Computed values

short-circuited TaN(111)/Pca2_1-HfO$_2$(001)/TaN(111) heterostructure with each electrode terminated by its N plane, 8 cation layers thick, TaN (NaCl structure) strained to the film's in-plane lattice, single-domain state, abrupt interfaces, polarization zero at cubic fluorite; PBEsol with a finer k-mesh on r²SCAN+rVV10 geometries (remark: the same calculation in HSE06 missed its lab check; an electrode reconstructed); n-type SBH (polarization away from the interface) 1.32 eV; n-type SBH (polarization into the interface) 3.24 eV; φ$_{Bp}$ at the interface where P points from the film into the electrode 1.25 eV
(0001)-oriented wurtzite Al$_{0.67}$Sc$_{0.33}$N between shorted (110)-oriented tungsten electrodes, 8 cation planes thick, ordered alloy with zigzag chains of the rarer cation, bcc W strained to fit the film, abrupt single-domain model, with 1/3 N removed for each outermost cation at its top interface, polarized away from the top interface; PBEsol with a finer k-mesh on r²SCAN+rVV10 geometries (remark: the same calculation in HSE06 missed its lab check); n-type SBH (polarization away from the interface) 0.73 eV; n-type SBH (polarization into the interface) 1.20 eV; hole barrier Φ$_h$ at the interface with negative bound polarization charge 2.11 eV; φ$_{Bp}$ at the interface where P points from the film into the electrode 1.64 eV
a shorted capacitor of polar (Pca21) ZrO2 (001) between W(110) electrodes, 8 cation planes thick, bcc W strained to fit the film, abrupt single-domain model, polarization counted from cubic fluorite, with 1/2 F added for each outermost cation at its top interface, polarized toward the top interface; PBEsol with a finer k-mesh on r²SCAN+rVV10 geometries (remark: the same calculation in HSE06 missed its lab check); n-type SBH (polarization away from the interface) 1.31 eV; n-type SBH (polarization into the interface) 1.49 eV; hole barrier Φ$_h$ at the interface with negative bound polarization charge 2.53 eV; φ$_{Bp}$ at the interface where P points from the film into the electrode 2.36 eV
a shorted capacitor of monoclinic (P21/c) Hf0.5Zr0.5O2 (001) between RuAl(110) electrodes, 8 cation planes thick, ordered alloy, clamped to the polar phase's lattice, twofold axis a along the polar phase's long axis, CsCl-type RuAl strained to fit the film, abrupt single-domain model; TASK on r²SCAN+rVV10 geometries (remark: the same calculation in HSE06 missed its lab check); interfacial E$_C$ − E$_F$ (top and bottom average) 1.63 eV; (Φ$_p$,top + Φ$_p$,bottom)/2 3.52 eV
ferroelectric t-BaTiO$_3$(001) (P4mm) between (001)-oriented platinum plates with no voltage across them, thickness 17 cation planes, BaO ends, fcc Pt electrodes strained to the ferroelectric, ideal sharp monodomain model, complete Sr replacement of the top interface's outermost cations, P pointing away from the top interface; r²SCAN+rVV10 (remark: the same calculation in HSE06 missed its lab check); n-type SBH (polarization away from the interface) 0.89 eV; n-type SBH (polarization into the interface) 1.16 eV; hole barrier Φ$_h$ at the interface with negative bound polarization charge 1.34 eV; φ$_{Bp}$ at the interface where P points from the film into the electrode 1.07 eV
a shorted capacitor of wurtzite Ga0.67Sc0.33N (0001) between N-ended ZrN(111) electrodes, 8 cation planes thick, ordered alloy with zigzag chains of the rarer cation, rock-salt ZrN strained to fit the film, abrupt single-domain model; HSE06 band edges on the r²SCAN+rVV10 line-up (remark: this method missed its lab check; an electrode reconstructed); n-type SBH (polarization away from the interface) 3.27 eV; n-type SBH (polarization into the interface) 1.72 eV; hole barrier Φ$_h$ at the interface with negative bound polarization charge 0.98 eV; φ$_{Bp}$ at the interface where P points from the film into the electrode 2.52 eV
(0001)-oriented wurtzite Al$_{0.67}$Sc$_{0.33}$N between shorted (110)-oriented molybdenum electrodes, 8 cation planes thick, ordered alloy with zigzag chains of the rarer cation, bcc Mo strained to fit the film, single domain, with Mg in place of all the outermost cations at its top interface, polarized toward the top interface; LDA on r²SCAN+rVV10 geometries (remark: the same calculation in HSE06 missed its lab check; an interface reacted); n-type SBH (polarization away from the interface) 0.56 eV; n-type SBH (polarization into the interface) 0.70 eV; hole barrier Φ$_h$ at the interface with negative bound polarization charge 2.09 eV; φ$_{Bp}$ at the interface where P points from the film into the electrode 1.95 eV
a shorted capacitor of wurtzite ZnO (0001) between Hf-ended HfN(111) electrodes, 8 cation planes thick, rock-salt HfN strained to fit the film, single domain; LDA on r²SCAN+rVV10 geometries (remark: the same calculation in HSE06 missed its lab check; an interface reacted; sensitive to the k-mesh; a band edge is near the Fermi level in r2SCAN+rVV10, so carriers may spill into the film); n-type SBH (polarization away from the interface) -0.39 eV; n-type SBH (polarization into the interface) -0.53 eV; hole barrier Φ$_h$ at the interface with negative bound polarization charge 1.14 eV; φ$_{Bp}$ at the interface where P points from the film into the electrode 1.29 eV
short-circuited HfN(111)/Pca2_1-Hf$_{0.5}$Zr$_{0.5}$O$_2$(001)/HfN(111) heterostructure with each electrode terminated by its N plane, 8-cation-layer ordered-alloy film, NaCl-type HfN coherently strained to it, single domain, atomically abrupt interfaces, cubic fluorite as the polarization reference; r²SCAN+rVV10 (remark: the same calculation in HSE06 missed its lab check; the electrode is strained by up to 5.3%; an electrode reconstructed; sensitive to spin); n-type SBH (polarization away from the interface) 1.30 eV; n-type SBH (polarization into the interface) 0.55 eV; hole barrier Φ$_h$ at the interface with negative bound polarization charge 3.27 eV; φ$_{Bp}$ at the interface where P points from the film into the electrode 4.02 eV
MFM capacitor at V = 0 (film: Pca21 Hf$_{0.5}$Zr$_{0.5}$O$_2$ (111), both electrodes: Ru (0001)), 6 cation monolayers, chemically ordered alloy, epitaxially strained hcp Ru, ideal abrupt monodomain, nonpolar reference cubic fluorite, Ta substituted for the electrode metal in the plane next to the film at the top interface, P pointing into the top interface; HSE06 band edges on the r²SCAN+rVV10 line-up (remark: this method missed its lab check; the film became distorted at an interface); n-type SBH (polarization away from the interface) 2.17 eV; n-type SBH (polarization into the interface) 1.63 eV; hole barrier Φ$_h$ at the interface with negative bound polarization charge 3.58 eV; φ$_{Bp}$ at the interface where P points from the film into the electrode 4.12 eV
a shorted capacitor of tetragonal (P4mm) BaTiO3 (001) between Cr(001) electrodes, 16 cation planes thick, ending in TiO2 below and BaO above, bcc Cr strained to fit the film, abrupt single-domain model, polarized away from the top interface; spin-polarized r²SCAN+rVV10 on geometries relaxed without spin (remark: the same calculation in HSE06 missed its lab check; carriers spilled into the film in r2SCAN+rVV10, so barriers and fields reflect a pinned band edge, not the interface; electrons in the film probably pin an interface's barrier); n-type SBH (polarization away from the interface) -0.43 eV; n-type SBH (polarization into the interface) 0.02 eV; hole barrier Φ$_h$ at the interface with negative bound polarization charge 2.67 eV; φ$_{Bp}$ at the interface where P points from the film into the electrode 2.22 eV
ferroelectric orthorhombic (Pca2_1) Hf$_{0.5}$Zr$_{0.5}$O$_2$(111) sandwiched between short-circuited Ir(111) electrodes, 6 cation planes thick, ordered alloy, fcc Ir strained to fit the film, abrupt single-domain model, polarization counted from cubic fluorite, with 1/2 O removed and 1/2 N added for each outermost cation at its top interface, polarized away from the top interface; PBEsol with a finer k-mesh on r²SCAN+rVV10 geometries (remark: the same calculation in HSE06 missed its lab check); n-type SBH (polarization away from the interface) 1.71 eV; n-type SBH (polarization into the interface) 1.97 eV; hole barrier Φ$_h$ at the interface with negative bound polarization charge 2.31 eV; φ$_{Bp}$ at the interface where P points from the film into the electrode 2.05 eV
short-circuited IrO$_2$(100)/Pca2_1-Hf$_{0.5}$Zr$_{0.5}$O$_2$(001)/IrO$_2$(100) heterostructure with each electrode terminated by its O plane, 8 cation planes thick, ordered alloy, rutile IrO2 strained to fit the film, abrupt single-domain model, polarization counted from cubic fluorite, with 1/2 O added and 1/2 H added for each outermost cation at its top interface, polarized away from the top interface; r²SCAN+rVV10 (remark: the same calculation in HSE06 missed its lab check); n-type SBH (polarization away from the interface) 3.83 eV; n-type SBH (polarization into the interface) 1.65 eV; hole barrier Φ$_h$ at the interface with negative bound polarization charge 0.79 eV; φ$_{Bp}$ at the interface where P points from the film into the electrode 2.97 eV
short-circuited TiN(111)/Pca2_1-HfO$_2$(001)/TiN(111) heterostructure with each electrode terminated by its Ti plane, 8 cation planes thick, rock-salt TiN strained to fit the film, abrupt single-domain model, polarization counted from cubic fluorite, with 1/2 O added for each outermost cation at its top interface, polarized away from the top interface; PBEsol with a finer k-mesh on r²SCAN+rVV10 geometries (remark: the same calculation in HSE06 missed its lab check); n-type SBH (polarization away from the interface) 0.85 eV; n-type SBH (polarization into the interface) 1.16 eV; hole barrier Φ$_h$ at the interface with negative bound polarization charge 3.55 eV; φ$_{Bp}$ at the interface where P points from the film into the electrode 3.24 eV
a shorted capacitor of polar (Pca21) Hf0.5Zr0.5O2 (001) on Ti-ended TiN(111) and under Mo(110), 8 cation planes thick, ordered alloy, rock-salt TiN and bcc Mo strained to fit the film, abrupt single-domain model, polarization counted from cubic fluorite, polarized toward the top interface; PBEsol with a finer k-mesh on r²SCAN+rVV10 geometries (remark: the same calculation in HSE06 missed its lab check); n-type SBH (polarization away from the interface) 0.83 eV; n-type SBH (polarization into the interface) 1.40 eV; hole barrier Φ$_h$ at the interface with negative bound polarization charge 3.22 eV; φ$_{Bp}$ at the interface where P points from the film into the electrode 2.64 eV
a shorted capacitor of polar (Pca21) Hf0.5Zr0.5O2 (001) between Mo(110) electrodes, 8 cation planes thick, ordered alloy, bcc Mo strained to fit the film, abrupt single-domain model, polarization counted from cubic fluorite, with W in place of the metal of the electrode's first plane at its top interface, polarized away from the top interface; TASK on r²SCAN+rVV10 geometries (remark: the same calculation in HSE06 missed its lab check); n-type SBH (polarization away from the interface) 1.83 eV; n-type SBH (polarization into the interface) 1.91 eV; hole barrier Φ$_h$ at the interface with negative bound polarization charge 3.50 eV; φ$_{Bp}$ at the interface where P points from the film into the electrode 3.43 eV
wurtzite-phase Ga$_{0.67}$Sc$_{0.33}$N (0001) layer between two grounded V-terminated VN (111) contacts, rock-salt VN contacts strained to fit a film 8 cation layers thick, ordered alloy with the less common cation in zigzag chains, single polarization domain; r²SCAN+rVV10 (remark: the same calculation in HSE06 missed its lab check; an interface reacted; rough, as the potential in the film isn't linear); n-type SBH (polarization away from the interface) 1.17 eV; n-type SBH (polarization into the interface) 1.21 eV; hole barrier Φ$_h$ at the interface with negative bound polarization charge 2.26 eV; φ$_{Bp}$ at the interface where P points from the film into the electrode 2.22 eV
a shorted capacitor of polar (Pca21) Hf0.5Zr0.5O2 (001) between Ti-ended TiN(111) electrodes, 8 cation planes thick, ordered alloy, rock-salt TiN strained to fit the film, abrupt single-domain model, polarization counted from cubic fluorite, with Nb in place of all the outermost cations and 1/2 O added for each outermost cation at its top interface, polarized away from the top interface; RPBE on r²SCAN+rVV10 geometries (remark: the same calculation in HSE06 missed its lab check; the film became distorted at an interface); n-type SBH (polarization away from the interface) 1.48 eV; n-type SBH (polarization into the interface) 0.28 eV; hole barrier Φ$_h$ at the interface with negative bound polarization charge 2.64 eV; φ$_{Bp}$ at the interface where P points from the film into the electrode 3.84 eV
a shorted capacitor of wurtzite Al0.67Sc0.33N (0001) on Ti-ended TiN(111) and under W(110), 8 cation planes thick, ordered alloy with zigzag chains of the rarer cation, rock-salt TiN and bcc W strained to fit the film, abrupt single-domain model, polarized away from the top interface; PBEsol on r²SCAN+rVV10 geometries (remark: the same calculation in HSE06 missed its lab check; the bottom electrode is strained by up to 5.6%); n-type SBH (polarization away from the interface) 0.81 eV; n-type SBH (polarization into the interface) 1.51 eV; hole barrier Φ$_h$ at the interface with negative bound polarization charge 2.09 eV; φ$_{Bp}$ at the interface where P points from the film into the electrode 1.39 eV
short-circuited TaN(111)/Pca2_1-Hf$_{0.5}$Zr$_{0.5}$O$_2$(001)/TaN(111) heterostructure with each electrode terminated by its Ta plane, ordered alloy slab spanning 8 cation planes, NaCl-structure TaN constrained to the film's in-plane lattice, one domain, abrupt interfaces, 1/2 extra nitrogen per outermost cation at the top interface, P referenced to cubic fluorite and pointing away from that interface; PBEsol with a finer k-mesh on r²SCAN+rVV10 geometries (remark: the same calculation in HSE06 missed its lab check; an electrode reconstructed); n-type SBH (polarization away from the interface) 0.87 eV; n-type SBH (polarization into the interface) 1.58 eV; hole barrier Φ$_h$ at the interface with negative bound polarization charge 3.19 eV; φ$_{Bp}$ at the interface where P points from the film into the electrode 2.48 eV
short-circuited TiN(111)/Pca2_1-ZrO$_2$(001)/TiN(111) heterostructure with each electrode terminated by its Ti plane, 8 cation planes thick, rock-salt TiN strained to fit the film, abrupt single-domain model, polarization counted from cubic fluorite, with 1/2 O added for each outermost cation at its top interface, polarized toward the top interface; TASK on r²SCAN+rVV10 geometries (remark: the same calculation in HSE06 missed its lab check); n-type SBH (polarization away from the interface) 1.06 eV; n-type SBH (polarization into the interface) 0.42 eV; hole barrier Φ$_h$ at the interface with negative bound polarization charge 4.06 eV; φ$_{Bp}$ at the interface where P points from the film into the electrode 4.71 eV
a shorted capacitor of polar (Pca21) ZrO2 (001) between B-ended TiB2(0001) electrodes, 8 cation planes thick, AlB2-type TiB2 strained to fit the film, abrupt single-domain model, polarization counted from cubic fluorite; LDA on r²SCAN+rVV10 geometries (remark: the same calculation in HSE06 missed its lab check); n-type SBH (polarization away from the interface) 1.29 eV; n-type SBH (polarization into the interface) 1.91 eV; hole barrier Φ$_h$ at the interface with negative bound polarization charge 2.56 eV; φ$_{Bp}$ at the interface where P points from the film into the electrode 1.94 eV